compound & space group & system & functional & remark & surface energy [J/m²] \\
\hline
(11-20)-oriented intermetallic Sc$_4$Ir$_3$Ag surface & R-3m & 6.8 Å thick & HSE06 & doubtful: it includes the strain energy of another functional's geometry & 1.65 \\
(110)-oriented intermetallic ZrPd$_2$In surface & P4/mmm & 9.6 Å thick & r2SCAN & - & 1.07 \\
ScNbC$_2$ (scandium niobium carbide) & P6$_3$/mmc & (11-20) surface, 4.8 Å thick & r2SCAN & - & 2.93 \\
(101)-oriented intermetallic Ca$_5$PdAg$_4$ surface & P4/mmm & 14.1 Å thick & PBEsol & - & 0.85 \\